Formula  Space group  Theory  Elastic shear modulus [GPa]  Young's modulus [GPa]
V2P2O7  C2/m  r2SCAN+U  67  173